Simulation summary

Q: What does r2SCAN meta-GGA give for cubic Mg6VO8 (Fm-3m, no. 225)?
A: The modulus of elasticity in shear is 107 GPa and the modulus of elasticity is 260 GPa.

Q: What does r2SCAN meta-GGA give for orthorhombic MgZn11Ti24O60 (Imm2, no. 44)?
A: The density is 3.73 g cm⁻³, the energy relative to competing phases is 115 meV atom⁻¹ and the cohesive energy E_c is 5.96 eV per atom.